First-principles data

Formula	System	Functional	Remark	Result
Ge	vacancy, using measured cell parameters, net charge 0	DFT-r2SCAN	such values missed their lab check; the ground state's spin is unsure; one k-point can split like atoms by about 0.3 eV	Ge 2p E_B(defective) − E_B(pristine) in the initial-state picture for an atom 2.0 Å from the defect centre -0.61 eV; mean initial-state Ge 2p binding energy shift of 3 atoms at 2.1 Å from the defect centre, relative to the pristine crystal 0.09 eV; mean initial-state Ge 2p binding energy shift from the pristine crystal for 3 atoms at 3.9 Å from the defect centre, 3rd highest in value of 3 inequivalent sets there -0.27 eV; mean initial-state Ge 2p binding energy shift from the pristine crystal for 3 atoms at 3.9 Å from the defect centre, 2nd highest in value of 3 inequivalent sets there -0.19 eV; mean initial-state Ge 2p core-level shift (ΔBE) from the perfect lattice for 6 atoms in the shell 3.9 Å from the defect center, highest in value of the shell's 3 environments -0.03 eV; Ge 2p E_B(defective) − E_B(pristine) in the initial-state picture for an atom 4.7 Å from the defect centre -0.17 eV
zinc blende SiGe	complex of the H interstitial and a Si-site vacancy, ordered alloy, charge state -3	DFT-r2SCAN	such values missed their lab check; one k-point can split like atoms by about 0.3 eV	Ge 2p E_B(defective) − E_B(pristine) in the initial-state picture for an atom 2.0 Å from the defect centre -1.04 eV; Ge 2p E_B(defective) − E_B(pristine) in the initial-state picture for an atom 2.2 Å from the defect centre -1.38 eV; mean initial-state Ge 2p binding energy shift of 2 atoms at 2.3 Å from the defect centre, relative to the pristine crystal -1.48 eV